Simulation summary

We ran transition-state theory on rev-vdW-DF2//r²SCAN+rVV10 on the reaction [C4H9S]* + LaCp3 → C5H5* + [C4H9S]La(C5H5)2 (LaCp3 = tris(cyclopentadienyl)lanthanum) at a full inhibitor layer of butanethiol (bound by BuSH + OH* → C4H9S* + H2O; 3.3 per nm²), less one molecule per cell, on amorphous HfO2 surface with an OH density of 6.7 nm⁻² (10 Pa gas pressure, 1.19 nm² cell) (remark: not checked against measurements; no saddle was found; one patch of a glass that a learned potential made; the products lie above the transition state; with estimated vibrations) and found that its log10 of the site-normalized net reaction rate in s⁻¹ at 150 °C, with competing channels neglected is -17.7, its log10 of the site-normalized net reaction rate in s⁻¹ at 250 °C, with competing channels neglected is -12.8 and its log10 of the site-normalized net reaction rate in s⁻¹ at 350 °C, with competing channels neglected is -9.8.